| Formula | Space group | System | Method | Remark | Bader charge of the Sc atom (defect charge +1) [e] | Bader charge of the Sc atom (defect charge -1) [e] |
|---|---|---|---|---|---|---|
| tetragonal PbTiO3 | P4mm | scandium replacing titanium | r²SCAN | this charge state isn't settled | 2.10 | 2.06 |